r²SCAN predicts that Se substituting for Te (site 1 of 2) in Y8GaTe4S3 (R-3m) (1 in 8) has an a of 8.215 Å, a unit-cell edge length c of 20.91 Å, a mean dopant–neighbour distance over the 6 closest atoms of 3.013 Å and a change in cell volume per atom of -1.266 %.
HSE predicts that Co2NiTa(100) (I-4m2) (5.4-Å-thick slab) has a net spin moment of 0.93 μB per atom.
OFR2 gives AgNTi2Zr (P4/mmm) (remark: doubtful: it includes the strain energy of another functional's geometry) a ΔEf of -0.86 eV per atom.
HISS predicts that a Ga(Au) center in Au4Cu4Ge (I4/mmm) (1-in-12 replacement) has a D(E) averaged from about 0.4 eV below to about 0.4 eV above EF of 0.234 states/eV per atom.
r²SCAN gives GeP2PbPt10 (I4/mmm) a theoretical density of 17.11 g cm⁻³, an average nearest-neighbor distance ⟨dNN⟩ of 2.530 Å, an a of 5.573 Å, a unit-cell edge length c of 14.33 Å, an avg. distance from Pb to its 12 NNs of 2.890 Å and an avg. distance from Ge to its 12 NNs of 2.869 Å.
HSE06+D3(BJ) gives a 2D sheet of ordered WS1.5Te0.5 (C2/m) (1L nanosheet) a theoretical band gap Eg of 2.08 eV.
HSE gives Cd substituting for V (12-fold site) in V3B2 (P4/mbm) (1 in 18) a D(E) averaged from about 0.4 eV below to about 0.4 eV above EF of 0.268 states/eV per atom.
BEEF-vdW predicts that Ti2V2Mn (Fmmm) has a theoretical band gap Eg of 0.00 eV.